[PET-MAD-S 1.6 (machine-learned potential)] S4TaW, isolated sheet: ΔHf = -1.08 eV atom⁻¹
[r2SCAN] BrTa2 (C2/m): ΔHf = 0.12 eV atom⁻¹
[PBEsol] ordered W0.6Mo0.4N (Amm2): ΔHf = -0.41 eV atom⁻¹
[PBEsol] Pt4Ni4Ge3Si5 (Pm): ΔHf = -0.58 eV atom⁻¹
[PET-OMat-S (machine-learned potential)] AlN3Sc2 (P-3m1): ΔHf = -1.67 eV atom⁻¹
[r2SCAN] Ti4NbN5 (C2/m) (remark: doubtful: it includes the strain energy of another functional's geometry): ΔHf = -1.77 eV atom⁻¹
[MACE-MPA-0 (machine-learned potential)] CuNiY (Imma): ΔHf = -0.28 eV atom⁻¹
[PBEsol] CuNiRu (P3m1): ΔHf = 0.17 eV atom⁻¹
[MACE-MPA-0 (machine-learned potential)] Ag5NiSn2 (Pmm2): ΔHf = 0.02 eV atom⁻¹
[revPBE] AsCaIn (P-62m) (remark: doubtful: it includes the strain energy of another functional's geometry): ΔHf = -0.55 eV atom⁻¹
[PBEsol] BaCaTi2O6 (Pmm2): ΔHf = -3.18 eV atom⁻¹
[MACE-MPA-0 (machine-learned potential)] Al4GeO8 (C2/m): ΔHf = -2.86 eV atom⁻¹
[PBE] C2HfSi (P63mc): ΔHf = -0.05 eV atom⁻¹
[PBEsol] CaSO4 (F-43m): ΔHf = -2.19 eV atom⁻¹; vs lab value: CaSO4 (insoluble form, Cmcm): formation enthalpy -1434.1 kJ/mol (298 K)
[SCAN] BiNbSn (Cc) (remark: doubtful: it includes the strain energy of another functional's geometry): ΔHf = -0.08 eV atom⁻¹
[PBE] DyNi5Sn (P63/mmc): ΔHf = -0.37 eV atom⁻¹
[r2SCAN] Mg6S4SeTe (P3m1): ΔHf = -1.50 eV atom⁻¹
[LDA] CoFe2Pt (Pmm2) (remark: doubtful: it includes the strain energy of another functional's geometry): ΔHf = -0.04 eV atom⁻¹
[LDA] ordered Mg0.5Zn0.5O (Cmmm): ΔHf = -2.15 eV atom⁻¹
[LAK] ordered PbSe0.5Te0.5 (Cm) (remark: doubtful: it includes the strain energy of another functional's geometry): ΔHf = -0.52 eV atom⁻¹
[PBEsol] ZnTiO3 (R-3c): ΔHf = -2.42 eV atom⁻¹; vs lab value: ZnTiO3 (R-3): formation enthalpy -309.1 kcal/mol (298 K)
[rVV10] ordered Sc0.75Al0.25N (R-3m) (remark: doubtful: it includes the strain energy of another functional's geometry): ΔHf = -1.78 eV atom⁻¹
[SevenNet-l3i5 (machine-learned potential)] O4SiTi (I41md): ΔHf = -2.74 eV atom⁻¹
[PBEsol] As2Cu4LiP (P4/mmm): ΔHf = 0.01 eV atom⁻¹
[PBEsol] Sr2ZrHfO6 (P4/mmm): ΔHf = -3.39 eV atom⁻¹
[PBE+D3] La6ZnPbC2 (P4/mmm): ΔHf = -0.22 eV atom⁻¹
[PET-OMat-S (machine-learned potential)] AgAlCoSb (Pmn21): ΔHf = 0.03 eV atom⁻¹
[optB88-vdW] ordered InP0.6As0.4 (I-4m2) (remark: doubtful: it includes the strain energy of another functional's geometry): ΔHf = -0.20 eV atom⁻¹
[PBEsol] N2PbTi (P-6m2): ΔHf = 0.07 eV atom⁻¹
[PBEsol] MgO3Zn2 (P3m1), P3m1 ordering, 33% unlike pairs (remark: doubtful: it includes the strain energy of another functional's geometry): ΔHf = -1.83 eV atom⁻¹
[PET-OMat-S (machine-learned potential)] BCCo2Fe2 (Pm): ΔHf = 0.00 eV atom⁻¹
[PBE] Ca3Fe2Li10 (P63/mmc): ΔHf = 0.17 eV atom⁻¹